DFT results

With AM05, we obtain for L12 Fe3Pd [Pm-3m] a density of states N(E) averaged over approximately E$_{F}$ ± 0.2 eV of 1.151 states/eV per atom, a Fermi-surface average of v$_{F}$ of 2.790 10⁵ m/s, a spin polarization around the Fermi energy of -74.69 % and a largest local magnetic moment (spin contribution) of 2.732 μB.
With DFT-PBEsol, we obtain for ordered LiTa$_{0.5}$Nb$_{0.5}$O$_{3}$ [R-3] a bulk modulus K of 148 GPa.
Calculations on BaSrZrPbO$_{6}$ [P4$_{2}$/mmc] with DFT-PBEsol yield a cell volume per atom of 14.8 Å³ per atom.
With DFT-PBE, we obtain for the (110) surface of chalcopyrite CuInS2 [I-42d] (7.8 Å film) (remark: doubtful: it includes the strain energy of another functional's geometry) a surface energy γ of 0.49 J m-2.
With hybrid DFT (HSE06), we obtain for the (001) surface of CsGaS2-mC16 [C2/c] (13.8 Å film) a computed E$_{gap}$ of 3.69 eV.
With HSEsol, we obtain for the neutral point defect Vac$_{\mathrm{W}}$ (site 3 of 3) in ordered W$_{0.75}$Mo$_{0.25}$Se$_{2}$ [Pmm2] (24-atom cell) a largest local magnetic moment (spin contribution) of 0.000 μB.
Calculations on a freestanding sheet of MoReS$_{4}$ [Pm] (2 layers) with PBE+D3(BJ) yield a density of states N(E) averaged over approximately E$_{F}$ ± 0.2 eV of 0.487 states/eV per atom.
With PET-MAD-S 1.6 (machine-learned potential), we obtain for In5P2Sb3 [Imm2] a cell volume per atom of 30.9 Å³ per atom.
With r2SCAN+rVV10, we obtain for a sheet of In2TeSe [Cm] (1 layer) (remark: doubtful) an electron affinity χ of 4.13 eV.
Calculations on TiAsTe [Immm] with PET-OMAD-S (machine-learned potential) yield a heat of formation of -0.75 eV/atom.
With DFT-PBE, we obtain for the (11-20) surface plane of ordered ZnS$_{0.5}$Se$_{0.5}$ [R3m] (3.9 Å film) an IP of 5.89 eV.
With DFT-PBE, we obtain for the (100) surface plane of Co$_{2}$NiSi$_{6}$ [I4/mmm] (5.7 Å film) an electron work function of 4.86 eV.